DFT results

Calculations on a neutral V_Pb center (site 3 of 3) in PbCdS2 (space group P1, #1) (24-site supercell, all Δμ = 0 relative to the elemental phases) with r²SCAN yield a defect formation energy of 2.49 eV.
With r2SCAN+D4, we obtain for a neutral V_Se center (next to 3 Bi and 3 Sr) in Sr3Bi2Se6 (space group R-3m, #166) (33-site supercell, all Δμ = 0 relative to the elemental phases) (remark: doubtful: it includes the strain energy of another functional's geometry) a defect formation energy of 3.08 eV.
Calculations on a neutral Cl-on-Pb antisite in La2PbCl2 (space group P-3m1) (30-atom cell, from the pure elements) with r2SCAN+rVV10 yield a defect formation energy of -1.03 eV.
With r²SCAN, we obtain for a neutral Li vacancy in LiCa2RuO6 (space group P21/c) (40-atom cell, from the pure elements) a defect formation energy of 4.75 eV.
Calculations on a neutral Ga_Sb center in Ga2AlPSb2 (space group I-4m2, #119) (30-site supercell, all Δμ = 0 relative to the elemental phases) with GGA-PBEsol yield a defect formation energy of 1.48 eV.
With mBEEF, we obtain for a neutral As_P center in Y8As4P3S (space group R-3m, #166) (32-site supercell, all Δμ = 0 relative to the elemental phases) (remark: doubtful: it includes the strain energy of another functional's geometry) a defect formation energy of 0.25 eV.
Calculations on a neutral V_Mo center in HfMoGa6 (space group P4/mmm, #123) (32-site supercell, all Δμ = 0 relative to the elemental phases) with r²SCAN yield a defect formation energy of 0.26 eV.
Calculations on a neutral Li_i center in ordered Sn0.8Ge0.2Se2 (space group P-3m1, #164) (45-site supercell, all Δμ = 0 relative to the elemental phases) with rVV10 yield a defect formation energy of -1.82 eV.
Calculations on a neutral Ti vacancy (site 3 of 3) in Ti7Co3 (space group P63mc) (40-atom cell, Ti-rich) with HSE (remark: doubtful: it includes the strain energy of another functional's geometry) yield a defect formation energy of 2.31 eV.
Calculations on a neutral W vacancy (site 2 of 3) in TaW3S2Se6 (space group Pmm2) (24-atom cell, from the pure elements) with vdW-DF2 (remark: doubtful: it includes the strain energy of another functional's geometry) yield a defect formation energy of 2.99 eV.
Calculations on a neutral H interstitial in Ga3AlAs2Sb2 (space group P1) (32-atom cell, from the pure elements) with LDA (remark: doubtful: it includes the strain energy of another functional's geometry) yield a defect formation energy of 0.87 eV.
With HSE, we obtain for a neutral V_Ag center in Hf2Pd3Ag (space group P4mm, #99) (24-site supercell, all Δμ = 0 relative to the elemental phases) (remark: doubtful: it includes the strain energy of another functional's geometry) a defect formation energy of 1.68 eV.
With PET-MAD-S 1.6 (machine-learned potential), we obtain for a neutral V_Cu center in RuCuAl4 (space group P4/mmm, #123) (biaxially strained by +0.75% in the (001) plane, supercell of 24 atoms, pure-element chemical potentials) a defect formation energy of 1.10 eV.
With HSE, we obtain for a neutral V_Pt center in Pt3Pd3GeSi2 (space group P3, #143) (27-site supercell, all Δμ = 0 relative to the elemental phases) (remark: doubtful: it includes the strain energy of another functional's geometry) a defect formation energy of 1.85 eV.
Calculations on a neutral Zn vacancy (4-fold site) in BaZn3Ga (space group I4mm) (25-atom cell, from the pure elements) with HSE (remark: doubtful: it includes the strain energy of another functional's geometry) yield a defect formation energy of 0.63 eV.
With r2SCAN+D3(BJ)-ATM, we obtain for a neutral H_i center in ordered Sc0.875Ga0.125N (space group C2/m, #12) (32-site supercell, all Δμ = 0 relative to the elemental phases) a defect formation energy of 0.89 eV.
With BEEF-vdW, we obtain for a neutral Xe interstitial in Ti2Cl3I3 (space group Amm2) (32-atom cell, from the pure elements) (remark: doubtful: it includes the strain energy of another functional's geometry) a defect formation energy of 2.45 eV.
Calculations on a neutral Cu_i center in K2AgCuF6 (space group I4/mmm, #139) (30-site supercell, all Δμ = 0 relative to the elemental phases) with optB88-vdW (remark: doubtful: it includes the strain energy of another functional's geometry) yield a defect formation energy of 1.18 eV.
With LDA, we obtain for a neutral Cl_i center in MgMnBi2S4Cl2 (space group C2/m, #12) (30-site supercell, all Δμ = 0 relative to the elemental phases) (remark: not the ground state; doubtful: it includes the strain energy of another functional's geometry) a defect formation energy of 0.15 eV.
Calculations on a neutral V_O center (site 4 of 7) in Mg2Zn5O7 (space group Cm, #8) (28-site supercell, all Δμ = 0 relative to the elemental phases) with GGA-PBEsol yield a defect formation energy of 4.24 eV.
Calculations on a neutral V_Nb center in K3Nb2BiO9 (space group P-3m1, #164) (30-site supercell, all Δμ = 0 relative to the elemental phases) with GGA-PBEsol yield a defect formation energy of 17.03 eV.
Calculations on a neutral V_O center (site 1 of 3) in Sc5CO5 (space group C2/m, #12) (33-site supercell, all Δμ = 0 relative to the elemental phases) with TM (remark: doubtful: it includes the strain energy of another functional's geometry) yield a defect formation energy of 6.96 eV.
Calculations on a neutral W-on-Se antisite (site 1 of 4) in NbW2ReSe8 (space group Imm2) (24-atom cell, from the pure elements) with r2SCAN+rVV10 (remark: doubtful: a missing or small moment may come from starting with too little spin, or none) yield a defect formation energy of 6.24 eV.
With MACE-MPA-0 (machine-learned potential), we obtain for a neutral C_i center in Ba8SrPt4 (space group P-1, #2) (26-site supercell, all Δμ = 0 relative to the elemental phases) a defect formation energy of 2.05 eV.